{"compound": "Ni4O3", "space_group": "P4/mmm", "method": "r2SCAN meta-GGA", "magnetic moment per atom [μB/atom]": 0.00}
{"compound": "Pd5Be4P", "space_group": "P4/mmm, #123", "method": "r2SCAN meta-GGA", "formation energy with respect to competing phases [meV/atom]": 42, "total DOS at the Fermi energy [per eV per atom]": 0.31}
{"compound": "Ti2O3", "space_group": "Immm, #71", "system": "(1 3 0) surface plane, on: cation", "method": "r2SCAN+U", "NH3 adsorption energy at a metal or metalloid cation site [eV]": -1.05}
{"compound": "CsNi12N4", "space_group": "P4/mmm, #123", "method": "r2SCAN meta-GGA", "calculated E_gap [eV]": 0.00}
{"compound": "Ba2CuAgAs2", "space_group": "Pmma, #51", "system": "neutral silver-site vacancy, silver-rich environment", "method": "r2SCAN+rVV10", "defect formation enthalpy ΔHf [eV]": 0.39}
{"compound": "Mg3Mn2Ti5N10", "space_group": "Cm, #8", "method": "r2SCAN meta-GGA", "atomisation energy per atom [eV atom⁻¹]": 5.59, "total DOS at the Fermi energy [per eV per atom]": 0.203}
{"compound": "KMo3Se3", "space_group": "P6_3/m, #176", "system": "(21-30) surface plane", "method": "r2SCAN+rVV10", "electron work function [eV]": 3.77}
{"compound": "Zr15GeO32", "space_group": "P1, #1", "method": "r2SCAN meta-GGA", "average volume per atom [Å3/atom]": 11.7}
{"compound": "Mg3WN4", "space_group": "Pm, #6", "method": "r2SCAN meta-GGA", "average volume per atom [Å3/atom]": 12.9}
{"compound": "Sc4Mg3CdSb4Te4", "space_group": "P4/mmm, #123", "method": "r2SCAN+rVV10", "shear modulus [GPa]": 34, "Young's modulus E [GPa]": 87}
{"compound": "Mg3Rh4Pd2Ga2Sb", "space_group": "I4/mmm, #139", "method": "DFT (PBEsol)", "magnetic moment per atom [μB/atom]": 0.00}
{"compound": "Hf3SiO8", "space_group": "I-42m", "system": "(100) surface", "method": "r2SCAN meta-GGA", "surface energy [J/m²]": 1.53}
{"compound": "Rb2CaSnO4", "space_group": "Pnnm, #58", "method": "r2SCAN+rVV10", "heat of formation [eV atom⁻¹]": -2.16}
{"compound": "CaPd5", "space_group": "P6/mmm, #191", "system": "(21-30) surface plane", "method": "r2SCAN meta-GGA", "surface energy [J/m²]": 1.43}
{"compound": "MgSiTeO6", "space_group": "P312, #149", "method": "r2SCAN meta-GGA", "magnetic moment per atom [μB/atom]": 0.00}
{"compound": "Al5GeP4", "space_group": "I-4, #82", "system": "(1 0 0) surface plane", "method": "DFT (PBEsol)", "surface energy [J/m²]": 0.89}